Simulation summary

crystal	symmetry	system	method	remark	most stable charge state (at the core, Fermi level at mid-gap) [e]	most stable charge state (in the bulk, Fermi level at mid-gap) [e]	transition level above the bulk valence band (0/-1, at the core) [eV]	transition level above the bulk valence band (0/-1, in the bulk) [eV]
Si	Fd3̄m	W_Si at the 90° Shockley partial, Burgers vector 1/6⟨112⟩, line along ⟨110⟩, glide plane (111), core structure: glide set, with the double-period reconstruction, one defect per 15.4 Å of line	HSE06 on r2SCAN geometries	not checked against measurements	-1	0.00	0.54	1.11